Simulation summary

| crystal | symmetry | case | functional | remark | result |
|---|---|---|---|---|---|
| TaSnSe4 (tantalum tin selenide) | P2/m, monoclinic | nanosheet, number of layers: 2 | r2SCAN | - | near-Fermi-level density of states (DOS, window half-width ≈ 0.2 eV) 0.381 states/eV per atom |
| TaSnS4 (tantalum tin sulfide) | P2/m, monoclinic | - | LDA | - | near-Fermi-level density of states (DOS, window half-width ≈ 0.2 eV) 0.407 states/eV per atom |
| NbMo2 intermetallic | P-3m1, trigonal | - | rVV10 | - | near-Fermi-level density of states (DOS, window half-width ≈ 0.2 eV) 0.550 states/eV per atom |
| orthorhombic RuB2 | - | (100) surface, 8.5-Å-thick slab | PBEsol | - | near-Fermi-level density of states (DOS, window half-width ≈ 0.2 eV) 0.289 states/eV per atom |
| ZrTiW2N2 (zirconium titanium tungsten nitride) | Amm2, orthorhombic | - | r2SCAN | doubtful: the cell's symmetry or starting geometry may have kept it from a lower structure | near-Fermi-level density of states (DOS, window half-width ≈ 0.2 eV) 0.663 states/eV per atom |
| CrMoCN | P3m1, trigonal | (11-20) surface, 5.6-Å-thick slab | PBE | doubtful | near-Fermi-level density of states (DOS, window half-width ≈ 0.2 eV) 0.693 states/eV per atom |
| Li2AuGa intermetallic | F-43m, cubic | (110) surface, 6.5-Å-thick slab | r2SCAN+D3(BJ) | - | near-Fermi-level density of states (DOS, window half-width ≈ 0.2 eV) 0.354 states/eV per atom |
| L12 MnPt3 | - | (111) surface, 11.3-Å-thick slab | PBEsol | - | near-Fermi-level density of states (DOS, window half-width ≈ 0.2 eV) 0.925 states/eV per atom; spin polarization near the Fermi level 7.29 %; maximum spin magnetic moment on a single atom 3.963 μ_B |
| ZrSnS2Se2 | P2/m | sheet, 1 layer | rev-vdW-DF2 | - | near-Fermi-level density of states (DOS, window half-width ≈ 0.2 eV) 0.177 states/eV per atom |
| Cu4Zn intermetallic | I4/m, tetragonal | (110) surface, 8.2-Å-thick slab | PBE | - | near-Fermi-level density of states (DOS, window half-width ≈ 0.2 eV) 0.320 states/eV per atom |
| ZrTiVN3 | P3m1 | (11-20) surface, 7.6 Å film | r2SCAN | - | near-Fermi-level density of states (DOS, window half-width ≈ 0.2 eV) 0.516 states/eV per atom |
| bcc Fe | Im-3m, cubic | (111) surface, 6.5-Å-thick slab | LDA | - | near-Fermi-level density of states (DOS, window half-width ≈ 0.2 eV) 1.203 states/eV per atom; spin polarization near the Fermi level -18.44 %; maximum spin magnetic moment on a single atom 2.993 μ_B |
| FeB-type HfSi | - | (010) surface, 7.5-Å-thick slab | MS2 | - | near-Fermi-level density of states (DOS, window half-width ≈ 0.2 eV) 0.449 states/eV per atom |
| PtSi (platinum silicide) | - | (010)-oriented film, thickness ≈ 7 Å, Pd substituted for the outermost Pt | PBE | - | near-Fermi-level density of states (DOS, window half-width ≈ 0.2 eV) 0.393 states/eV per atom |
| HfSeTe | P3m1, trigonal | nanosheet, number of layers: 3 | optB88-vdW | - | near-Fermi-level density of states (DOS, window half-width ≈ 0.2 eV) 0.206 states/eV per atom |
| TaC (tantalum carbide) | - | (11-20)-oriented film, thickness ≈ 8 Å, V substituted for the outermost Ta | PBE | doubtful | near-Fermi-level density of states (DOS, window half-width ≈ 0.2 eV) 0.389 states/eV per atom |